Calculated properties

C11H8Br2 (P-1, no. 2) by r2SCAN+rVV10 → calculated smallest direct gap 2.64 eV
Co2Ni2Cu (P-3m1, no. 164) by r2SCAN → stiffness coefficient c11 366 GPa, stiffness coefficient c12 151 GPa, stiffness coefficient c13 113 GPa, stiffness coefficient c33 380 GPa, stiffness coefficient c44 77.9 GPa, stiffness coefficient c14 27.8 GPa